Computed values

| crystal | case | theory | remark | result |
|---|---|---|---|---|
| the aqueous cleavage of the Si-Si bond of Si(SiH3)(OH)F-SiH3 (a cluster model of silicon) by water | 3 further explicit waters, in pure water, associative path | DLPNO-CCSD(T)/CBS//B3LYP-D4 plus ωB97M-V/SMD solvation | this method missed its lab check | G(reactant complex) − G(separated reactants) at 25 °C 15.7 kJ/mol; first transition-state Gibbs energy referenced to infinitely separated reactants (silicon–oxygen bond formation and 2 hydrogen transfers, 25 °C) 74.7 kJ/mol; G$_{rel}$ of the intermediate (adduct, 25 °C, separated reactants as reference) 72.4 kJ/mol; G$_{rel}$ of TS2 (Si–Si scission + 3 H transfers, 25 °C, zero at isolated reactants) 95.3 kJ/mol; G(product complex) − G(separated reactants) at 25 °C -103.6 kJ/mol |
| aqueous cleavage of the Si-O bond of Si(CH3)(OCH3)(CH2OC(O)(C(CH3)(=CH2)))-OCH3 by acid hydrolysis with H3O⁺ | 3 additional explicit H₂O, etchant at 1 mol L⁻¹, associative reaction path | LC-ωPBE-D3(BJ)/SMD//B3LYP-D4 | this method missed its lab check; probably too high, as the hydronium must stay beside the bond | G(reactant complex) − G(separated reactants) at 25 °C 23.0 kJ/mol; ΔG at 25 °C from the separated reactants to the first transition state (Si–O bond formation with hydrogen transfer) 69.1 kJ/mol; G$_{rel}$ of the intermediate (adduct, 25 °C, separated reactants as reference) 65.3 kJ/mol; free energy of the second transition state (Si–O bond breaking and hydrogen transfer) with respect to the isolated reactants at 25 °C 68.2 kJ/mol; G(product complex) − G(separated reactants) at 25 °C 26.3 kJ/mol |
| oxidation in water of the germanium–hydrogen bond of GeH(GeH$_3$)$_2$-H, a cluster representing germanium, by H$_2$O$_2$ | oxidation by a one-step mechanism, 1 mol dm⁻³ etchant, 3 explicit water molecules added | PBE0-D3(BJ)/SMD//B3LYP-D4 | this method missed its lab check | G(reactant complex) − G(separated reactants) at 25 °C 27.5 kJ/mol; free energy barrier from the separated reactants at 25 °C for forming Ge–O and H–O bonds and breaking Ge–H and O–O bonds with transfer of 4 H 123.5 kJ/mol; G(product complex) − G(separated reactants) at 25 °C -336.5 kJ/mol |
| aqueous cleavage of the Si-H bond of Si(OSiH3)3-H (a cluster model of silicon's native oxide) by HO2⁻ (keeping its O-O bond) | 3 additional explicit H₂O, etchant at 1 mol L⁻¹, associative reaction path | r2SCAN-D4/SMD//B3LYP-D4 | this method missed its lab check | G(reactant complex) − G(separated reactants) at 25 °C 25.1 kJ/mol; G$_{rel}$ of the 1st TS (forming Si–O bond, 25 °C, zero at separated reactants) 36.1 kJ/mol; G$_{rel}$ of the intermediate (adduct, 25 °C, separated reactants as reference) -1.9 kJ/mol; G$_{rel}$ of the second TS (Si–H bond rupture with H transfer, 25 °C, zero at the isolated reactants) 32.0 kJ/mol; G(product complex) − G(separated reactants) at 25 °C -76.5 kJ/mol |
| Ge–H cleavage of Ge(GeH$_3$)$_2$F-H by HF$_2$⁻ (germanium cluster model, aqueous) | 3 additional explicit H₂O, etchant at 1 mol L⁻¹, associative reaction path | LC-ωPBE-D3(BJ)/SMD//B3LYP-D4 | this method missed its lab check | G(reactant complex) − G(separated reactants) at 25 °C 26.9 kJ/mol; G$_{rel}$ of the intermediate (adduct, 25 °C, separated reactants as reference) 25.5 kJ/mol; G$_{rel}$ of the second TS (Ge–H bond rupture with H transfer, 25 °C, zero at the isolated reactants) 128.7 kJ/mol; G(product complex) − G(separated reactants) at 25 °C 6.8 kJ/mol |
| Si–Si bond cleavage in the silicon cluster model SiH$_3$-SiH$_3$ by OH⁻ in aqueous solution | 3 additional explicit H₂O, etchant at 1 mol L⁻¹, associative reaction path | ωB97M-V/C-PCM//B3LYP-D4 | this method missed its lab check | G(reactant complex) − G(separated reactants) at 25 °C 35.3 kJ/mol; G$_{rel}$ of the 1st TS (forming Si–O bond, 25 °C, zero at separated reactants) 43.5 kJ/mol; G(first intermediate, adduct) − G(separated reactants) at 25 °C 28.6 kJ/mol; Gibbs free energy ΔG at 25 °C of the second transition state, in which the Si–Si bond breaks, referenced to infinitely separated reactants 33.4 kJ/mol; relative Gibbs energy ΔG of INT2 (bond cleaved, incoming group bound to the central atom, 25 °C, separated reactants as zero) 15.1 kJ/mol; Gibbs energy ΔG of transition state 3 (hydrogen transfer step) with respect to infinitely separated reactants at 25 °C 19.4 kJ/mol |
| the aqueous cleavage of the P-O bond of PO(OH)2-OSi(OH)3 (a cluster model of phosphosilicate glass) by acid hydrolysis with H3O⁺ | 3 further explicit waters, etchant at 1 mol/L, associative path | ωB97M-V/SMD//B3LYP-D4 | this method missed its lab check; probably too high, as the hydronium must stay beside the bond | G(reactant complex) − G(separated reactants) at 25 °C 12.2 kJ/mol; G$_{rel}$ of the intermediate (adduct, 25 °C, separated reactants as reference) 110.4 kJ/mol; relative Gibbs energy of TS2 at 25 °C (P-O cleavage and 2 H transfers, separated reactants set to zero) 123.3 kJ/mol; G(product complex) − G(separated reactants) at 25 °C 19.6 kJ/mol |
| the aqueous oxidation of the Si-Sn bond of Si(OH)3-SnH3 (a cluster model of SiGeSn) by H2O2 | 3 further explicit waters, etchant at 1 mol/L, multistep oxidation | r2SCAN-D4/SMD//B3LYP-D4 | this method missed its lab check | G(reactant complex) − G(separated reactants) at 25 °C 18.1 kJ/mol; G(first intermediate, adduct) − G(separated reactants) at 25 °C 53.0 kJ/mol; free energy of the second transition state (Si–Sn bond breaking and hydrogen transfer) with respect to the isolated reactants at 25 °C 54.2 kJ/mol; relative Gibbs energy ΔG of INT2 (bond cleaved, incoming group bound to the central atom, 25 °C, separated reactants as zero) 20.8 kJ/mol; Gibbs energy of the third transition state relative to the separated reactants (Sn-O forms, O-O breaks and H transfer, 25 °C) 27.3 kJ/mol; G(product complex) − G(separated reactants) at 25 °C -456.5 kJ/mol |
| cleavage by aqueous HF of the Si-O bond of the Si(OH)$_2$-O unit in cyclic Si(OH)$_2$O(SiH$_2$O) (a model cluster for strained SiO$_2$) | 3 additional explicit H₂O, etchant at 1 mol L⁻¹, associative reaction path | LC-ωPBE-D3(BJ)/SMD//B3LYP-D4 | this method missed its lab check | G(reactant complex) − G(separated reactants) at 25 °C 18.5 kJ/mol; G$_{rel}$ of the 1st TS (forming Si–F bond, 25 °C, zero at separated reactants) 33.4 kJ/mol; G$_{rel}$ of the intermediate (adduct, 25 °C, separated reactants as reference) -15.8 kJ/mol; G(product complex) − G(separated reactants) at 25 °C -98.4 kJ/mol |
| the aqueous cleavage of the Si-O bond of Si(OH)3-OSn(OH)3 (a cluster model of a silicate of Sn) by HF2⁻ | 3 further explicit waters, etchant at 1 mol/L, associative path | ωB97M-V/SMD//B3LYP-D4 | this method missed its lab check; includes the metal's uptake of water; the metal may hold too few waters; forms with a further bridge, which can be much lower, were left out | G(reactant complex) − G(separated reactants) at 25 °C -47.7 kJ/mol; G$_{rel}$ of the 1st TS (forming Si–F bond, 25 °C, zero at separated reactants) -4.6 kJ/mol; G(first intermediate, adduct) − G(separated reactants) at 25 °C -18.2 kJ/mol; Gibbs free energy of the second intermediate (adduct) relative to the separated reactants at 25 °C -24.8 kJ/mol; Gibbs free energy of TS3 (3 H transfers) relative to the separated reactants at 25 °C -6.6 kJ/mol; Gibbs energy of the third reaction intermediate (adduct) minus the summed Gibbs energies of the individual reactants at 25 °C -39.2 kJ/mol |
| breaking of the Ga-N bond in a cluster model of GaN, GaCl$_2$(H$_2$O)-NH$_2$, on reaction with OH⁻ in the aqueous phase | microsolvated by 3 additional H2O, c(etchant) = 1 mol/L, bond hydrolysis | PBE0-D3(BJ)/SMD//B3LYP-D4 | this method missed its lab check; includes the metal's uptake of water; the metal may hold too few waters | G(reactant complex) − G(separated reactants) at 25 °C -22.3 kJ/mol; transition-state Gibbs energy with respect to the separated reactants (Ga–N scission, 25 °C) 3.0 kJ/mol; G(product complex) − G(separated reactants) at 25 °C -17.0 kJ/mol |
| neutral aqueous hydrolysis of Si(OH)$_3$-Cl at the Si–Cl bond | associative pathway in pure water, 3 extra explicit H2O | DLPNO-CCSD(T)/CBS//B3LYP-D4 plus ωB97M-V/SMD solvation | this method missed its lab check | G(reactant complex) − G(separated reactants) at 25 °C 5.9 kJ/mol; G$_{rel}$ of the 1st TS (forming Si–O bond, 25 °C, zero at separated reactants) 43.9 kJ/mol; G$_{rel}$ of the intermediate (adduct, 25 °C, separated reactants as reference) 23.8 kJ/mol; ΔG‡(TS2) with respect to the separated reactants for Si–Cl bond scission at 25 °C 28.0 kJ/mol; G(product complex) − G(separated reactants) at 25 °C -14.4 kJ/mol |
| oxidative attack of CH3C(O)OOH on the Si–H bond of the SiGeSn model cluster Si(SiH$_3$)(SnH$_3$)(OH)-H in aqueous solution | 3 additional explicit water molecules, 1 M etchant, stepwise oxidation | LC-ωPBE-D3(BJ)/SMD//B3LYP-D4 | this method missed its lab check | G(reactant complex) − G(separated reactants) at 25 °C 13.6 kJ/mol; first transition-state Gibbs energy referenced to infinitely separated reactants (silicon–oxygen bond formation and 2 hydrogen transfers, 25 °C) 63.8 kJ/mol; G$_{rel}$ of the intermediate (adduct, 25 °C, separated reactants as reference) 78.3 kJ/mol; ΔG(25 °C) for separated reactants → TS2 (Si–H and O–O cleavage with H–O formation and H transfer) 136.6 kJ/mol; G(product complex) − G(separated reactants) at 25 °C -423.2 kJ/mol |
| the aqueous cleavage of the Si-N bond of Si(NHSiH3)2(NH2)-NHSiH3 (a cluster model of silicon nitride) by OH⁻ | 3 further explicit waters, etchant at 1 mol/L, associative path | PBE0-D3(BJ)/SMD//B3LYP-D4 | this method missed its lab check | G(reactant complex) − G(separated reactants) at 25 °C 27.4 kJ/mol; G$_{rel}$ of the 1st TS (forming Si–O bond, 25 °C, zero at separated reactants) 57.6 kJ/mol; G(first intermediate, adduct) − G(separated reactants) at 25 °C 33.3 kJ/mol; G$_{rel}$ of the 2nd TS (H transfer, 25 °C, reference: reactants at infinite separation) 55.1 kJ/mol; Gibbs free energy of the second intermediate (adduct) relative to the separated reactants at 25 °C 54.7 kJ/mol; G(product complex) − G(separated reactants) at 25 °C -27.4 kJ/mol |
| aqueous In(OH)$_2$(H$_2$O)-PH$_2$ + HBr reaction (In–P cleavage, InP cluster model) | 1 M pre-complexed etchant, +3 explicit H2O, new metal-ligand bond forms first | r2SCAN-D4/SMD//B3LYP-D4 | this method missed its lab check; includes the metal's uptake of water; the metal may hold too few waters | G(reactant complex) − G(separated reactants) at 25 °C -54.8 kJ/mol; G$_{rel}$ of the 1st TS (forming In–Br bond, 25 °C, zero at separated reactants) -35.8 kJ/mol; free energy at 25 °C of the intermediate with the bond unbroken and a new non-aqua ligand on the metal centre, relative to the isolated reactants -64.4 kJ/mol; Gibbs energy of the second transition state relative to the separated reactants (In-O forms, In-P breaks and H transfer, 25 °C) 53.2 kJ/mol; G(product complex) − G(separated reactants) at 25 °C -36.2 kJ/mol |
| OH⁻ attack on cluster-modeled low-k organosilicate (Si(CH$_3$)$_2$F-OSiH$_3$) in water with Si-O bond rupture | 3 additional explicit H₂O, etchant at 1 mol L⁻¹, associative reaction path | PBE0-D3(BJ)/SMD//B3LYP-D4 | this method missed its lab check | G(reactant complex) − G(separated reactants) at 25 °C 38.4 kJ/mol; G$_{rel}$ of the 1st TS (forming Si–O bond, 25 °C, zero at separated reactants) 54.2 kJ/mol; G$_{rel}$ of the intermediate (adduct, 25 °C, separated reactants as reference) 30.4 kJ/mol; ΔG‡(TS2) with respect to the separated reactants for Si–O bond scission at 25 °C 36.4 kJ/mol; G(product complex) − G(separated reactants) at 25 °C -5.7 kJ/mol |